Simulation summary

* a-GaZnO (Ga:Zn = 2:1), Zn atom (neighbours O at 1.91, 2.00 and 2.02 Å; nearest metal Ga at 2.70 Å; 3.17 Å from the defect) at an O vacancy holding one H (charge 0; as H on metal; the missing O was bonded to 2 Ga and 1 Zn; nearest metals Ga at 1.8 Å, Zn at 2.0 Å, Ga at 2.4 Å, Ga at 2.6 Å and Zn at 3.2 Å): HSE06 on r²SCAN geometries (remark: a learned potential made the glass; it may ionize in a larger cell; this form is never the stable one in HSE06) s-projected atomic spin population (PAW sphere) 0.037 electrons, n_p↑ − n_p↓ within the atomic PAW sphere 0.042 electrons, n_d↑ − n_d↓ in the atom's PAW sphere 0.017 electrons
* amorphous multicomponent oxide with In, Ga and Zn cations in a mole ratio of 1:3:6, Ga atom (neighbours O at 1.83, 1.85, 1.87 and 1.97 Å; nearest metal In at 3.00 Å; 5.9 Å from the defect) at an O vacancy holding one H (charge 0; as H on metal; the missing O was bonded to 4 Zn; nearest metals Zn at 1.8 Å, Zn at 2.2 Å, Zn at 2.8 Å, Zn at 2.9 Å and In at 3.4 Å): HSE06 on r²SCAN geometries (remark: a learned potential made the glass; it may ionize in a larger cell; this form is never the stable one in HSE06) s-projected atomic spin population (PAW sphere) 0.003 electrons, n_p↑ − n_p↓ within the atomic PAW sphere 0.003 electrons, n_d↑ − n_d↓ in the atom's PAW sphere 0.001 electrons
* amorphous In-Ga-Zn oxide (In:Ga:Zn = 2:3:1), Ga atom (neighbours O at 1.81, 1.85 and 1.92 Å; nearest metal Zn at 3.00 Å; 2.37 Å from the defect) with the most spin in its sphere at an O vacancy holding one H (charge 0; as H on metal; the missing O was bonded to 1 In and 2 Ga; nearest metals Ga at 1.7 Å, In at 2.2 Å, Ga at 2.4 Å, Ga at 3.4 Å and Ga at 3.8 Å): HSE06 on r²SCAN geometries (remark: a learned potential made the glass; this form is never the stable one in HSE06) s-projected atomic spin population (PAW sphere) 0.089 electrons, n_p↑ − n_p↓ within the atomic PAW sphere 0.099 electrons, n_d↑ − n_d↓ in the atom's PAW sphere 0.013 electrons
* amorphous Ga-Zn oxide (Ga:Zn = 5:1), O atom (neighbours Ga at 1.82 Å (which has 4 O), Zn at 1.90 Å (4 O), Zn at 1.92 Å (4 O); 2.69 Å from the defect) at an O vacancy holding two H (charge +1; as two H on metals; the missing O was bonded to 2 Ga and 1 Zn; nearest metals Ga at 1.8 Å, Ga at 2.2 Å, Zn at 2.3 Å, Ga at 2.9 Å and Ga at 3.2 Å): r²SCAN (remark: a learned potential made the glass; the structure isn't a minimum in HSE06; this form is never the stable one in HSE06) s-projected atomic spin population (PAW sphere) 0.003 electrons, n_p↑ − n_p↓ within the atomic PAW sphere 0.055 electrons
* a-GaZnO (Ga:Zn = 1:5), Zn atom (neighbours O at 1.94, 1.96, 2.00 and 2.09 Å; nearest metal Ga at 2.86 Å; 4.67 Å from the defect) at an O vacancy with one H 2.4 Å away (charge 0; as H on metal; the missing O was bonded to 1 Ga and 3 Zn; the metals nearest to the vacant site are Ga at 1.7 Å, Zn at 2.1 Å, Zn at 2.1 Å, Zn at 2.5 Å and Ga at 3.2 Å): LAK on r²SCAN geometries (remark: a learned potential made the glass; this form is never the stable one in HSE06) s-projected atomic spin population (PAW sphere) 0.001 electrons, n_p↑ − n_p↓ within the atomic PAW sphere 0.001 electrons, n_d↑ − n_d↓ in the atom's PAW sphere 0.001 electrons
* amorphous InGaZnO4 (cooled at 270 K/ps), In atom (neighbours O at 2.06, 2.12, 2.15 and 2.16 Å; nearest metal Zn at 2.82 Å; 2.1 Å from the defect) at an O vacancy with one H 3.0 Å away (charge 0; as H on metal; the missing O was bonded to 1 In, 1 Ga and 1 Zn; the metals nearest to the vacant site are Zn at 1.7 Å, In at 2.1 Å, Ga at 2.5 Å, Zn at 3.2 Å and Zn at 3.5 Å): HSE06 on r²SCAN geometries (remark: a learned potential made the glass; this form is never the stable one in HSE06) s-projected atomic spin population (PAW sphere) 0.044 electrons, n_p↑ − n_p↓ within the atomic PAW sphere 0.046 electrons, n_d↑ − n_d↓ in the atom's PAW sphere 0.024 electrons
* amorphous multicomponent oxide with In, Ga and Zn cations in a mole ratio of 1:4:1, Ga atom (neighbours O at 1.85, 1.86, 1.92 and 2.00 Å; nearest metal In at 3.15 Å; 2.06 Å from the defect) at an O vacancy (charge +1; the missing O was bonded to 3 Ga; nearest metals Ga at 1.8 Å, Ga at 2.1 Å, Ga at 3.0 Å, Zn at 3.1 Å and Ga at 3.5 Å): LAK on r²SCAN geometries (remark: a learned potential made the glass; this form is never the stable one in HSE06) s-projected atomic spin population (PAW sphere) 0.009 electrons, n_p↑ − n_p↓ within the atomic PAW sphere 0.007 electrons, n_d↑ − n_d↓ in the atom's PAW sphere 0.007 electrons
* a-InZnO (In:Zn = 1:5), H atom (neighbours Zn at 1.67 Å (which has 3 O), In at 2.22 Å (4 O); nearest O at 2.82 and 2.96 Å) at an O vacancy holding one H (charge 0; as H on metal; the missing O was bonded to 2 In and 1 Zn; nearest metals Zn at 2.0 Å, In at 2.1 Å, In at 2.6 Å, Zn at 2.8 Å and Zn at 3.0 Å): HSE06 on r²SCAN geometries (remark: a learned potential made the glass; it may ionize in a larger cell; this form is never the stable one in HSE06) s-projected atomic spin population (PAW sphere) 0.033 electrons